According to r2SCAN+U+rVV10, caesium nickel bromide (CsNiBr3) in No. 194 has a VB1–VB2 splitting in the spin channel of the VBM of 0.00 eV. According to r2SCAN+U, BaFeNpO5 in C2/c has a μ0M of 0.45 T. According to r²SCAN, Ho5ErN6 in No. 12 has a formation energy per atom of -2.05 eV/atom. At the r²SCAN level, Zr2CrPd in No. 123 shows a μ0M of 0.20 T and an electron spin polarisation at εF of -13 %. At the r²SCAN level, Pd15Cu4Ag in P4/mmm shows a volume-specific absorption cross-section σ_abs/V of a small sphere in H₂O (400–700 nm) of 17 μm²/μm³ and a volume-specific absorption cross-section σ_abs/V of a small sphere in H₂O (700–1350 nm) of 3.6 μm²/μm³. At the r²SCAN level, Ta3Pd2Pt2 in No. 65 shows a Fermi-level density of states of 0.54 per eV per atom. According to r²SCAN, CaPdSi in Imm2 has an unscreened intraband plasma energy of 4.09 eV, a smallest eigenvalue of the unscreened plasma frequency tensor of 2.75 eV, a first (lowest) plasmon energy of 14.39 eV, a solar absorptance of an opaque sample of 47 %, a luminous transmittance T_lum for a 10 nm thin film of 27 % and a width of the hyperbolic frequency range of 0.51 eV. According to r²SCAN, ScMgRh2 in P4/mmm has an occupation n_3d per Sc atom of 1.8, a normalized first moment of the occupied Sc 3d projected density of states about EF of -2.48 eV, an occupation n_4d per Rh atom of 8.6 and a normalized first moment of the occupied Rh 4d projected density of states about EF of -2.22 eV. At the r²SCAN level, copper sesquioxide (Cu2O3) in No. 167 shows a site-averaged Cu spin moment (incl. induced contributions) of 1.44 μB. According to r2SCAN+rVV10, C5H6Cl3GeN in P21/c has a nitrogen electric field gradient (Vzz) of 1.59 ×10²¹ V/m², a (Vxx − Vyy)/Vzz at the N site of 0.88, an absolute value of the nuclear quadrupole coupling constant of nitrogen of 0.783 MHz, a frequency of the uppermost N NQR line of 0.760 MHz, a germanium electric field gradient (Vzz) of -10.6 ×10²¹ V/m² and a (Vxx − Vyy)/Vzz at the Ge site of 0.08. According to r²SCAN, LaRh in No. 194 has a real permittivity ε′ at 633 nm of 7.7 and an optical dielectric constant (imaginary part, 633 nm) of 16. At the r²SCAN level, La2Ni3CuGa4 in P-4m2 shows an occupation n_3d per Cu atom of 9.7, a normalized first moment of the occupied Cu 3d projected density of states about EF of -3.38 eV, an occupation n_4s per Ga atom of 1.2, a normalized first moment of the occupied Ga 4s projected density of states about EF of -6.51 eV, an occupation n_4p per Ga atom of 2.3 and a normalized first moment of the occupied Ga 4p projected density of states about EF of -2.68 eV.